Calculated properties

1. Sn2AuNi in P-3m1, no. 164: PBE average volume per atom 20.2 A^3/atom
2. CoRu3 in C2/m, no. 12, (001)-oriented surface, d_slab = 13.7 Å: PBEsol total magnetic moment per atom 0.16 μB per atom
3. bismuth tribromide in P-31m, no. 162, two-dimensional crystal, number of layers: 1: rSCAN calculated lowest direct bandgap 3.478 eV
4. ZrVC2 in P4/mmm, B substituting for C (next to 4 V and 2 Zr), 1 in 16: PET-OMAD-S (machine-learned potential) substitution energy 0.15 eV
5. Ti6BSi2 in P-62m, no. 189, neutral B on the Si site (B_Si), 27-atom host supercell, chemical potentials taken from the elemental phases: LDA (remark: doubtful: it includes the strain energy of another functional's geometry) formation energy 2.08 eV
6. Hf3InN4 in Pm-3m, Sn substituting for In, 1 in 4: PBEsol substitution energy 0.91 eV
7. beta-tin Si in I41/amd: PBEsol lattice parameter along the a axis 4.787 Å, cell length c 2.635 Å
8. GaInP2 in P3m1, no. 156, (11-20)-oriented surface, d_slab = 8.0 Å: HSE06@PBE ionization energy 5.82 eV